Simulation summary

At the PET-OMAD-S+D3(BJ) (machine-learned potential) level, zinc-blende ZnSe (space group #216) (-2.4% uniaxial strain along [001], other dimensions held) shows an energy relative to the unstrained cell of 3.539 meV/atom and a uniaxial stress, positive in tension of -2.220 GPa.
According to MACE-MPA-0 (machine-learned potential), rock-salt TaC (+1.6% biaxial strain in the (001) plane, other dimensions held) has an energy relative to the unstrained cell of 15.86 meV/atom and a mean in-plane stress, positive in tension of 13.57 GPa.
According to PW91, tetragonal ordered Sn0.25Si0.75 (space group #115) (-0.8% uniaxial strain along [100]) has an energy relative to the unstrained cell of 0.591 meV/atom and a uniaxial stress, positive in tension of -0.992 GPa.
According to PET-OMAD-S (machine-learned potential), zinc-blende Sn0.5Ge0.5 (-1.5% biaxial strain in the (001) plane) has an energy relative to the unstrained cell of 3.104 meV/atom and a mean in-plane stress, positive in tension of -1.169 GPa.
At the PET-OMAD-S (machine-learned potential) level, rhombohedral ordered Mg0.5Zn0.5O (space group #166) (+1.6% uniaxial strain along [1-100]) shows an energy relative to the unstrained cell of 1.827 meV/atom and a uniaxial stress, positive in tension of 3.712 GPa.
At the EAM (force field) level, bcc Ta (+1.5% biaxial strain in the (001) plane, other dimensions held) shows an energy relative to the unstrained cell of 10.34 meV/atom and a mean in-plane stress, positive in tension of 5.923 GPa.
According to PET-MAD-S 1.6+D3(BJ) (machine-learned potential), NiSi3P4 (space group I-42m) (+1% biaxial strain in the (001) plane) has an energy relative to the unstrained cell of 1.378 meV/atom and a mean in-plane stress, positive in tension of 1.278 GPa.
At the GFN1-xTB (tight binding) level, fluorite-type CoSi2 (space group #225) (+0.75% uniaxial strain along [001]) shows an energy relative to the unstrained cell of 0.239 meV/atom and a uniaxial stress, positive in tension of 0.693 GPa.
At the r2SCAN level, tetragonal Hf2Ge (space group #140) (+2.4% biaxial strain in the (001) plane, other dimensions held) shows an energy relative to the unstrained cell of 22.68 meV/atom and a mean in-plane stress, positive in tension of 7.540 GPa.
At the LAK level, rhombohedral KNbO3 (-1.5% biaxial strain in the (0001) plane) shows an energy relative to the unstrained cell of 6.045 meV/atom and a mean in-plane stress, positive in tension of -4.386 GPa.
According to PET-OMat-S (machine-learned potential), Nb2AlC MAX phase (-1.5% biaxial strain in the (10-10) plane) has an energy relative to the unstrained cell of 6.899 meV/atom and a mean in-plane stress, positive in tension of -5.157 GPa.
According to LDA, MoSi2-type OsAl2 (+0.5% biaxial strain in the (110) plane) has an energy relative to the unstrained cell of 0.957 meV/atom and a mean in-plane stress, positive in tension of 2.274 GPa.
At the WC level, zinc-blende BP (space group #216) (+1.5% uniaxial strain along [111]) shows an energy relative to the unstrained cell of 3.211 meV/atom and a uniaxial stress, positive in tension of 5.764 GPa.
At the SevenNet-l3i5 (machine-learned potential) level, trigonal ordered In0.5Al0.5N (space group #156) (-1.6% biaxial strain in the (0001) plane) shows an energy relative to the unstrained cell of 6.701 meV/atom and a mean in-plane stress, positive in tension of -5.138 GPa.
At the GFN1-xTB (tight binding) level, monoclinic B2NP (space group #8) (-1.5% uniaxial strain along [010]) shows an energy relative to the unstrained cell of 3.344 meV/atom and a uniaxial stress, positive in tension of -7.541 GPa.
According to PET-OMat-S (machine-learned potential), V (space group Im-3m) (+1.5% uniaxial strain along [001], other dimensions held) has an energy relative to the unstrained cell of 2.131 meV/atom and a uniaxial stress, positive in tension of 3.352 GPa.
According to PET-OMAD-S (machine-learned potential), CaF2-type NiSi2 (+3% shear strain between [001] and [110]) has an energy relative to the unstrained cell of 1.860 meV/atom and a shear stress of 1.558 GPa.
At the GFN1-xTB (tight binding) level, RuO2 (space group P42/mnm) (+2.25% uniaxial strain along [110]) shows an energy relative to the unstrained cell of 3.943 meV/atom and a uniaxial stress, positive in tension of 4.385 GPa.
According to EAM (force field), B2 CoAl (space group #221) (+1.6% biaxial strain in the (001) plane) has an energy relative to the unstrained cell of 1.111 meV/atom and a mean in-plane stress, positive in tension of 0.862 GPa.
According to PBEsol, half-Heusler LiZnN (+3% biaxial strain in the (111) plane, other dimensions held) has an energy relative to the unstrained cell of 14.22 meV/atom and a mean in-plane stress, positive in tension of 7.684 GPa.
At the PBEsol level, zinc-blende AlSb (+1.5% biaxial strain in the (001) plane, other dimensions held) shows an energy relative to the unstrained cell of 4.588 meV/atom and a mean in-plane stress, positive in tension of 1.704 GPa.
At the PET-OMat-S (machine-learned potential) level, lonsdaleite Si (+1.5% biaxial strain in the (10-10) plane) shows an energy relative to the unstrained cell of 5.539 meV/atom and a mean in-plane stress, positive in tension of 2.825 GPa.
At the CHGNet 0.3.0 (machine-learned potential) level, B2 AuZn (space group Pm-3m) (+0.8% biaxial strain in the (001) plane) shows an energy relative to the unstrained cell of 0.013 meV/atom and a mean in-plane stress, positive in tension of 0.043 GPa.
According to r²SCAN+D3(BJ), Nowotny–Juza LiZnP (-0.5% uniaxial strain along [001]) has an energy relative to the unstrained cell of 0.191 meV/atom and a uniaxial stress, positive in tension of -0.712 GPa.
According to PET-OMAD-S (machine-learned potential), CaC2-I (+1.5% uniaxial strain along [110], other dimensions held) has an energy relative to the unstrained cell of 1.153 meV/atom and a uniaxial stress, positive in tension of 1.518 GPa.
At the WC level, K2PdBr4 (space group P4/mmm) (+3% uniaxial strain along [001]) shows an energy relative to the unstrained cell of 1.445 meV/atom and a uniaxial stress, positive in tension of 0.476 GPa.
At the PBEsol level, perovskite KMgF3 (space group #221) (+2.4% biaxial strain in the (001) plane) shows an energy relative to the unstrained cell of 6.065 meV/atom and a mean in-plane stress, positive in tension of 3.348 GPa.
According to GFN1-xTB (tight binding), alpha-Sn (-0.5% biaxial strain in the (001) plane) has an energy relative to the unstrained cell of 0.313 meV/atom and a mean in-plane stress, positive in tension of -0.290 GPa.
At the PBEsol level, CuAu-ordered GaP0.5As0.5 (space group #115) (-3% biaxial strain in the (001) plane, other dimensions held) shows an energy relative to the unstrained cell of 24.36 meV/atom and a mean in-plane stress, positive in tension of -6.137 GPa.
According to GFN1-xTB (tight binding), cubic GaP (-3% biaxial strain in the (111) plane, other dimensions held) has an energy relative to the unstrained cell of 23.25 meV/atom and a mean in-plane stress, positive in tension of -5.915 GPa.
At the rev-vdW-DF2 level, tetragonal Ga2AlBN4 (space group #111) (+1.5% biaxial strain in the (001) plane) shows an energy relative to the unstrained cell of 4.295 meV/atom and a mean in-plane stress, positive in tension of 4.935 GPa.
According to PBE, tetragonal BaO2 (space group #139) (+2.4% biaxial strain in the (001) plane) has an energy relative to the unstrained cell of 8.509 meV/atom and a mean in-plane stress, positive in tension of 3.238 GPa.